Computed values

Within GGA-PBEsol, PtSeTe(11-20) (P3m1) (3.9 Å thick film) is found to have an electron affinity of 4.07 eV.